Simulation summary

Task: estimate the PET-OMat-S (machine-learned potential) result for Sc3In2N5 (I4/mmm) (-3% biaxial strain in the (001) plane).
Answer: atomic volume 11.7 Å³ per atom

Q: What does DFT (LDA) give for L11 NiCu (R-3m) (-2.4% biaxial strain in the (0001) plane)?
A: The Fermi velocity averaged over the Fermi surface is 3.820 10⁵ m/s.

Q: What does PET-OMat-S (machine-learned potential) give for BaNCTeCl (P21/m) (-2.4% biaxial strain in the (100) plane)?
A: The atomic volume is 27.4 Å³ per atom.

Q: What does DFT-PBE give for a sheet of VSeTe (+1% uniaxial strain along a shortest lattice vector)?
A: The CBM depth below vacuum is 5.03 eV.

Task: estimate the MACE-MPA-0 (machine-learned potential) result for CuInTe2 (C2/m) (+1% biaxial strain in the (100) plane, other dimensions held).
Answer: elastic strain energy 1.591 meV atom⁻¹ and average in-plane stress (σxx + σyy)/2 (tensile > 0) 0.967 GPa

Q: What does PBE+U give for Cr3Ni9O16 (P-4m2)?
A: The formation energy from the elements is -1.41 eV/atom.

Q: What does DFT-PBEsol give for KLaTiNbO6 (F-43m) (at 2.5 GPa)?
A: The atomic volume is 12.1 Å³ per atom.

Task: estimate the DFT-PBEsol result for LiOH (R3m) (-1.5% uniaxial strain along [0001]).
Answer: lowest optical phonon frequency at Γ (imaginary shown as negative) 376.3 cm-1 and orientationally averaged electronic relative permittivity εr,∞ 2.633

Task: estimate the PBE+U result for Cs2Fe2As2O7 (Imm2).
Answer: maximum local spin moment 4.180 Bohr magnetons

Q: What does DFT-PBEsol give for RuMnO4 (Pmmm) (-1% biaxial strain in the (001) plane)?
A: The unit-cell parameter a is 2.945 Å, the length of lattice vector b is 6.200 Å, the c is 6.312 Å, the density is 6.340 g/cm^3, the nearest-neighbor distance averaged over all atoms is 1.890 Å and the minimum first-shell distance around Ru is 1.902 Å.

Q: What does DFT-PBEsol give for fluorite-type PtSn2?
A: The electronic density of states near the Fermi level (within about 0.2 eV) is 0.347 states/eV per atom, the Fermi velocity averaged over the Fermi surface is 8.809 10⁵ m/s, the free-carrier plasma energy averaged over all directions is 5.860 eV and the ρ0λ averaged over transport directions is 13.97 10⁻¹⁶ Ω m².

Task: estimate the DFT-PBEsol result for Pt2MnGa (Fm-3m).
Answer: density 14.74 g/cm^3, nearest-neighbor distance averaged over all atoms 2.661 Å, unit-cell parameter a 6.145 Å and mean Pt-site bond distance (CN = 8) 2.661 Å
When it is measured, a = 6.16 Å (L21, 298 K).

Q: What does r2SCAN+D3(BJ)-ATM give for Ba3BAsO3 (P63/mmc) (remark: doubtful)?
A: The directionally averaged hole effective mass (harmonic mean) is 0.755 m_0.

Q: What does PBE0 give for Ag2TaNbO6 (R3)?
A: The theoretical energy band gap is 4.18 eV.

Task: estimate the DFT-PBEsol result for KScTi2O6 (Amm2).
Answer: theoretical energy band gap 2.46 eV

Task: estimate the PBE+D3(BJ) result for In2SeS (R3m).
Answer: theoretical energy band gap 0.45 eV

Q: What does PBE+D3(BJ) give for SnPtSe4 (P-3m1)?
A: The density is 7.735 g/cm^3, the nearest-neighbor distance averaged over all atoms is 2.631 Å, the unit-cell parameter a is 3.812 Å, the c is 10.74 Å and the mean Se-site bond distance (CN = 3) is 2.631 Å.

Task: estimate the DFT (LDA) result for Sn2HfGeSi2N8 (Pm) (+1.6% biaxial strain in the (001) plane, other dimensions held) (remark: doubtful).
Answer: directionally averaged hole effective mass (harmonic mean) 1.425 m_0

Task: estimate the DFT-PBE result for La2FeNiGa4 (Amm2) (+1.2% biaxial strain in the (001) plane).
Answer: electronic density of states near the Fermi level (within about 0.2 eV) 0.730 states/eV per atom, spin polarisation of the electronic states near the Fermi level -4.70 %, maximum local spin moment 2.066 Bohr magnetons, elastic strain energy 2.191 meV atom⁻¹ and average in-plane stress (σxx + σyy)/2 (tensile > 0) 1.550 GPa

Task: estimate the DFT-PBE result for CoPd (P-3m1).
Answer: density 10.31 g/cm^3, nearest-neighbor distance averaged over all atoms 2.558 Å, unit-cell parameter a 2.675 Å, c 12.89 Å and mean Co-site bond distance (CN = 12) 2.600 Å

Q: What does DFT-PBE give for ReMn2Cu3Al6 (C2/m) (+4.5% uniaxial strain along [001])?
A: The total magnetic moment per atom is 0.46 μ_B/atom.

Task: estimate the WC result for CoNi3GeSi3 (Pm).
Answer: electronic density of states near the Fermi level (within about 0.2 eV) 0.295 states/eV per atom

Task: estimate the HSE06@PBE result for Ga7Te10 (R32) (at 4 GPa).
Answer: theoretical smallest valence-to-conduction band gap at the same k-point 1.551 eV

Task: estimate the DFT-PBE result for TiW (Pm-3m) (+2.4% uniaxial strain along [111], other dimensions held).
Answer: nearest-neighbor distance averaged over all atoms 2.760 Å, minimum first-shell distance around W 2.760 Å and maximum distance from W to its first-shell neighbors 2.818 Å